DFT results

Within HSE06, V4 W5 (C2/m) is found to have a calculated band gap of 0.0 eV.
The (0001) surface of Pt3Pd (P63/mmc) (7.0 Å film) was studied in HISS, where its calculated band gap equals 0.0 eV.
A cadmium dopant on a platinum site in L12 Pt$_3$In (substitution level 1/24) was studied in HSE06, where its substitution energy equals -0.3 eV.
A neutral vacant arsenic site (site 2 of 3) in As4 Au1 Ba2 Cu3 (P$\bar{4}$m2) (40-atom simulation cell) was studied in r²SCAN+SOC, where its density of states within about 0.4 eV of the Fermi level equals 0.365 states/eV per atom.
BaPdPb3 (Fmm2) was studied in HSE06, where its volume equals 30 Å³/atom.
The (110) surface of ZrAu2Ga (Fm-3m) (4.6 Å film) was studied in r²SCAN+rVV10+SOC, where its work function equals 4.4 eV.
Within vdW-DF3-opt1, CaRhIrSn2 (P4/nmm) is found to have a density of states within about 0.2 eV of the Fermi level of 0.526 states/eV per atom.
The (101) surface plane of Cu1 Ta5 W4 (P4/mmm) (12.6 Å thick) was studied in r²SCAN, where its work function equals 3.9 eV.
Hf substituting for Mo in A15 Mo3Ge (Pm-3n) (1 in 24) was studied in r²SCAN+SOC (remark: doubtful: it includes the strain energy of another functional's geometry), where its substitution energy equals -0.5 eV.
Within rVV10, Ge1 S2 Se2 Sn1 (P2$_1$/m) is found to have a volume of 24 Å³/atom.
Sb2 Ti1 V5 (P$\bar{4}$m2) was studied in rMS-RPBEl, where its density of states within about 0.4 eV of the Fermi level equals 1.035 states/eV per atom.
The (001) surface plane of Br4 Cs5 H1 (I4/mmm) (17.6 Å thick) was studied in HSE06, where its calculated smallest direct gap equals 3.918 eV.
Within HSE06, Bi substituting for In (4-fold site) in Pt3In7 (Im-3m) (1 in 28) is found to have a density of states within about 0.4 eV of the Fermi level of 0.206 states/eV per atom.
Within r²SCAN+SOC, hexagonal zirconium(II) oxide (P$\bar{6}$2m) is found to have a density of states within about 0.4 eV of the Fermi level of 0.054 states/eV per atom.
The neutral nitrogen interstitial in Au2 Nb1 Zn3 (P4/mmm) (24-atom simulation cell) was studied in PBEsol, where its density of states within about 0.4 eV of the Fermi level equals 0.401 states/eV per atom.
Within WC, the (100) surface plane of Ca1 Pb4 S5 (Immm) (8.3 Å thick) is found to have a calculated smallest direct gap of 1.674 eV.
Within PBEsol, the (110) surface plane of As1 La2 Pt1 (Cmcm) (8.1 Å thick) is found to have a work function of 2.4 eV.
Within PBEsol, a neutral vacant nickel site (site 5 of 7) in Cr2 Ni13 (P$\bar{1}$) (30-atom simulation cell) (remark: doubtful) is found to have a density of states within about 0.4 eV of the Fermi level of 1.564 states/eV per atom, a spin polarisation near the Fermi level of 0.10 %, a net spin moment of the cell of 0.339 μB and a largest spin moment on one atom of 0.847 μB.
Within r²SCAN, the (010) surface plane of Cu1 K2 Nb1 Se4 (Fddd) (10.0 Å thick) is found to have an ionization energy of 4.8 eV.
Ag1 Cu1 Pb1 Te3 (P1) was studied in r²SCAN, where its calculated band gap equals 0.0 eV.
A sheet of strontium dithionate (SrS$_2$O$_6$) (R3) (number of layers: 3) was studied in HSE06+D3, where its ionization energy equals 9.1 eV.
A neutral vacant tellurium site (site 1 of 3) in a sheet of Mo2 Se1 Te3 (36-atom simulation cell) was studied in LDA, where its density of states within about 0.4 eV of the Fermi level equals 0.352 states/eV per atom.
Within PBEsol, a neutral molybdenum-on-vanadium antisite defect in Fe1 Mo1 V2 (P4/mmm) (32-atom simulation cell) is found to have a density of states within about 0.4 eV of the Fermi level of 0.927 states/eV per atom.
Within HSE06, a bromine dopant on a fluorine site in scandium(III) fluoride (ScF$_3$) (Pm$\bar{3}$m) (substitution level 1/24) is found to have a lattice constant a of 4.021 Å, a mean distance from the doped site to its 2 nearest neighbours of 2.589 Å and a change in volume per atom of -0.987 %.